Calculated properties

## BaMg4Y [P-6m2]
PW91 results
remark: doubtful: it includes the strain energy of another functional's geometry
energy of formation: -0.04 eV/atom

## Mg2CdPbF8 [I4/mmm]
PET-MAD-S 1.6 (machine-learned potential) results
energy of formation: -3.03 eV/atom